Simulation summary

Compound; System; Theory; Remark; Voronoi cell volume of the Ti solute [Å³]
Ti in place of Al at the NiAl(110) / 3C-SiC(111) (Si-terminated) coincidence interface; most stable site, solute coverage 1 atom per 1.16 nm², 10:14 coincidence cell, 10.9° rotation, SiC strained 1.4% and -0.6%; r2SCAN meta-GGA; an idealized interface, with no sites tried inside the SiC; 13.6